Calculations on [Ce(C6H4O2)2(H2O)4]⁻ in aqueous solution (distorted dodecahedral, doublet, ligand bound by 4 phenolic O; ligand, in any protonation state: catecholate) with ωB97M-V/SMD//B3LYP-D4 with no outer waters yield a q_IAO(Ce) of 1.33 e, a mean intrinsic atomic orbital charge per catecholate ligand of -1.29 e, an average IAO charge per water ligand of 0.07 e, a highest IAO charge on any H atom of 0.421 e and a spin population at the Ce center of 1.01.